{"compound": "Sn2Ge4SiC", "space_group": "Fmm2, orthorhombic", "system": "uniaxially strained by +0.8% along [001]", "method": "DFT-HSE06", "wavenumber of the lowest-lying optical phonon at the Brillouin zone centre (negative if imaginary) [cm⁻¹]": 83.77}